Calculated properties

| compound | symmetry | system | theory | remark | electronic DOS in a window of about ±0.4 eV centered on the Fermi energy [states/eV per atom] |
|---|---|---|---|---|---|
| TaGeC2 | P63mc | - | DFT (LDA) | - | 0.301 |
| SnHf<sub>2</sub>MoS<sub>8</sub> | No. 156 | - | DFT (LDA) | - | 0.230 |
| indium(III) antimonide | No. 59 | - | DFT-r2SCAN | doubtful | 0.537 |
| Li<sub>2</sub>La<sub>2</sub>Sn<sub>3</sub>Se<sub>10</sub> | No. 139 | at 4 GPa | DFT-PBEsol | doubtful | 0.187 |
| WTa3O8 | Cm | at 6 GPa | LAK | - | 0.226 |
| CoPtNi<sub>6</sub>Si<sub>4</sub> | No. 6 | - | vdW-DF-C09 | - | 0.438 |
| Ti5Nb2NiSi8 | Pm | -1% biaxial strain in the (001) plane | optB86b-vdW | - | 0.474 |
| Y<sub>2</sub>Pt<sub>8</sub>GaAl | No. 65 | - | DFT (LDA) | - | 0.389 |